First-principles data

r2SCAN predicts that Au7GaAl2 (C2/c) has a plasma frequency of 4.65 eV, a rms Fermi velocity of 7.49 ×10⁵ m/s, a resistivity times mean free path of 18.3 ×10⁻¹⁶ Ω m², a lowest plasma frequency of 4.51 eV, a highest plasma frequency of 4.80 eV and a resistivity times mean free path along best axis of 17.6 ×10⁻¹⁶ Ω m².
r²SCAN+U gives tetragonal Cs4Mn2PdF12 (No. 141) a largest spin moment within a sphere of 3.23 μB and a best other order less best altermagnet of -0.2 meV per magnetic atom.
r2SCAN gives orthorhombic SrRhPtAl5 (No. 44) an interband ε2 (0.5 eV) of 58, an interband ε2 (0.75 eV) of 43, an interband ε2 (1 eV) of 34, an interband ε2 (1.25 eV) of 34, an interband ε2 (1.5 eV) of 21 and an interband ε2 (2 eV) of 11.
r2SCAN predicts that orthorhombic Co2Ni5Pt (No. 55) has a net moment of 1.00 μB per atom.
r2SCAN gives orthorhombic Mg14NbSn (No. 38) a mean Bader basin volume (Mg) of 16.7 Å³, a mean Bader basin volume (Nb) of 61.7 Å³ and a mean Bader basin volume (Sn) of 45.1 Å³.
r2SCAN predicts that tetragonal NbMo7 (No. 123) has a colour CIELAB (L*) of 82, a colour CIELAB (a*) of 0.00, a colour CIELAB (b*) of 0.00 and a colour CIELAB (C*) of 0.00.
r2SCAN gives Ba6IrAg (P-31c) a shear modulus of 6.0 GPa, a Young's modulus of 15.4 GPa, a Poisson ratio of 0.28, a density of 4.50 g/cm³, a hydrostatic bulk modulus of 11.7 GPa and a universal anisotropy index of 1.2.
r2SCAN predicts that TiTaInC (P-6m2) has a mean interband ε2 from 800 to 2500 nm of 33.